DFT results

## reaction RhO(MeCp)* → RhO* + (MeCp)* on Rh(211)
optB88-vdW//rev-vdW-DF2 results
remark: this method puts whole depositions too far uphill
ΔEr (each adsorbed species calculated separately): -0.52 eV

## OH-terminated amorphous SiO2 (4.1 OH nm⁻²), reaction O-[C5H13O2Si]* + HfCl4 → O-HfCl3* + [C5H13O2Si]Cl at a full inhibitor layer of trimethoxy(propyl)silane (bound by Si(nPr)(OMe)3 + H* → SiC5H13O2* + CH4O; 2.8 per nm²), less one molecule per cell,, lateral cell area: 1.45 nm²
HSE06-D3(BJ)//r2SCAN+rVV10 results
remark: not checked against measurements; one patch of a glass that a learned potential made; the slab has a lower form
reaction energy from the separated reactants to the adsorbed products: -0.52 eV

## CH3N* → CH3* + N* on the Si-terminated CoSi2(111) surface
optB88-vdW//rev-vdW-DF2 results
remark: not checked against measurements; the surface itself rearranges
ΔEr (each adsorbed species calculated separately): 0.22 eV

## wz-CoO(0001) with 5.7 bridging OH nm⁻², as a model of the native oxide on cobalt, reaction HfCl4 → HfCl3* + Cl*, lateral cell area: 1.40 nm²
optB88-vdW//r2SCAN+rVV10 results
remark: not checked against measurements; this method nearly closes the oxide's gap
reaction energy before product desorption, relative to the separated reactants, with the surface annealed: -3.28 eV

## hydrogenated amorphous silicon carbide (a-SiC:H, 42 at.% H, Si40C44H60 cell), reaction Si-CH3 + H2 → Si-H + CH4 of one molecule with one Si-CH3 bond, attack at Si in 4-fold C coordination, breaking a typical 1.88 Å bond to C, which has 3 H and 1 Si nearest neighbors and bond angles of 109°, 112° and 113° with that bond
PBE0-D3(BJ) on r2SCAN+rVV10 geometries results
remark: the same calculation in r2SCAN+rVV10 missed its lab check on reaction energies; the glass is a bond-switching model
energy change on reaction (starting from the free gas and the empty glass, by-product lost to the gas phase, negative if energetically favoured): -0.12 eV

## loss of one H atom from adsorbed CH3C to the Al/Co-terminated CoAl(110) surface, leaving CH2C* and H*
optB88-vdW//rev-vdW-DF2 results
remark: not checked against measurements
ΔEr (each adsorbed species calculated separately): -0.13 eV

## SiOCN glass (H atomic fraction 11%, model stoichiometry Si40O40N18C10H14), reaction Si-O + NH3 → Si-NH2 + H-O of one molecule with one Si-O bond, one typical bond, r = 1.62 Å, θ(Si–O–Si) = 120°, nearest neighbors of attacked Si: 3 O and 1 N, of leaving O: 2 Si
r2SCAN+rVV10 results
remark: this method missed its lab check on reaction energies; the glass is a bond-switching model; the attacked bond doesn't fully break
energy change on reaction, starting from the free gas and the gas-free glass (negative when favoured): 1.52 eV

## clean C54-TiSi2(001), reaction Hf(OtBu)4 → C16H35HfO4* + H* (by C-H scission; Hf(OtBu)4 = tetrakis(tert-butoxo)hafnium), lateral cell area: 1.57 nm²
RPBE//r2SCAN+rVV10 results
remark: not checked against measurements; the slab has a lower form
reaction energy from the separated reactants to the adsorbed products: 1.56 eV

## bare Co(0001), reaction EtOH → OEt* + H* (by O-H scission; EtOH = ethanol), 0.84 nm² cell
r2SCAN+rVV10 results
remark: not checked against measurements
reaction energy from the separated reactants to the adsorbed products: -1.70 eV

## Si(111) with every top Si atom bearing a single H, etch step (*Si)GeCl3 + Cl(g) → *Si• + GeCl4(g) (Cl• breaking the last Ge-Si back bond, from the Ge side), lateral cell area of 1.15 nm²
rev-vdW-DF2//r2SCAN+rVV10 results
remark: not checked against measurements; its electronic state is in doubt; without the halogen atom's spin-orbit coupling
final-state energy before desorption, relative to the separated reactants: -1.19 eV

## Ru(0001) (clean surface), reaction Hf(NEtMe)4 → Hf(NEtMe)3* + NEtMe* (Hf(NEtMe)4 = tetrakis(ethylmethylamido)hafnium) at a full inhibitor layer of ethanol (bound by EtOH → C2H5O* + ½ H2; 5.7 per nm²), less one molecule per cell,, lateral cell area: 1.57 nm²
rev-vdW-DF2//r2SCAN+rVV10 results
remark: not checked against measurements; a product has no bond to the surface, and might desorb; includes a rearrangement of the surface; the inhibitors move aside, over an unknown barrier
reaction energy from the separated reactants to the adsorbed products: -0.99 eV

## Mo(110) (clean surface), reaction MoO2Cl2 → MoO2Cl* + Cl* at a full inhibitor layer of C6H6 (bound by C6H6 → C6H5* + ½ H2; 2.6 per nm²), less one molecule per cell,, lateral cell area: 1.54 nm²
optB88-vdW//r2SCAN+rVV10 results
remark: not checked against measurements
reaction energy from the separated reactants to the adsorbed products: -4.96 eV

## MoH2* → MoH* + H* on the Si-terminated Mo3Si(110) surface
RPBE//rev-vdW-DF2 results
remark: this method puts whole depositions too far uphill
ΔEr (each adsorbed species calculated separately): 0.24 eV

## bare monoclinic ZrO2(-111), ligand transfer O* + NbCl5 → O-NbCl4* + Cl*, which hands Cl to a top Zr atom (originally bonded to 6 O), 1.33 nm² cell
rev-vdW-DF2//r2SCAN+rVV10 results
remark: not checked against measurements; the ligand ends on another atom
E_rxn at the lowest-energy site found, separated reactants → product: -3.30 eV

## reaction TiCp(NH)* → TiCpN* + H* on N/Ti-terminated TiN(100)
optB88-vdW//rev-vdW-DF2 results
remark: this method puts whole depositions too far uphill
ΔEr (each adsorbed species calculated separately): 0.93 eV

## CHNH* → CNH* + H* on the Si-terminated Mo5Si3(110) surface
r2SCAN+rVV10//rev-vdW-DF2 results
remark: not checked against measurements
ΔEr (each adsorbed species calculated separately): 0.39 eV